First-principles data

DFT-HSE06 run on hexagonal lanthanum(III) oxide (P-3m1), complex formed by a nitrogen atom occupying an oxygen lattice site and a nitrogen atom occupying an oxygen lattice site, charge -1, spin 1/2, on the O site with 6 La at a mean 2.73 Å and the O site with 4 La at a mean 2.39 Å, about Cs symmetry, nucleus: La with 6 O at 2.35 to 2.74 Å and 1 N at 2.74 Å, 2.74 Å from the atom with the most spin, mean of 2 alike (remark: this charge is never the stable one; the isotropic part lacks core polarization) finished: ¹³⁹La Fermi contact hyperfine coupling = 23.2 MHz, axial component T of the ¹³⁹La A-tensor (A∥ = a_iso + 2T) = 13.9 MHz